Computed values

the reaction Zn(C2H5)* → Zn* + C2H5* on Ru(0001); non-spin-polarized r²SCAN+rVV10//rev-vdW-DF2 in VASP (remark: the same calculation in rev-vdW-DF2 missed its lab check; these minima needn't be the lowest); forward barrier from the local minimum just before the transition state 0.258 eV; reverse barrier from the local minimum just after the transition state 0.508 eV
AlHBr2(ads) → AlHBr(ads) + Br(ads) on the Mo(110) surface; non-spin-polarized r²SCAN+rVV10//rev-vdW-DF2 in VASP (remark: the same calculation in rev-vdW-DF2 missed its lab check; these minima needn't be the lowest); forward barrier from the local minimum just before the transition state 0.009 eV; reverse barrier from the local minimum just after the transition state 0.596 eV
surface reaction cyclo[CH(O)CHCHCHCH](ads) → Cp(ads) + O(ads) on Ir(111); non-spin-polarized r²SCAN+rVV10//rev-vdW-DF2 in VASP (remark: the same calculation in rev-vdW-DF2 missed its lab check; these minima needn't be the lowest); forward barrier from the local minimum just before the transition state 1.056 eV; reverse barrier from the local minimum just after the transition state 1.546 eV